{"compound": "AlNi₂Sc", "space_group": "Fm3̄m, cubic", "method": "DFT-r2SCAN", "bulk modulus [GPa]": 145}
{"compound": "LaNiSi₃", "space_group": "I4mm, tetragonal", "method": "DFT-r2SCAN", "bulk modulus [GPa]": 115}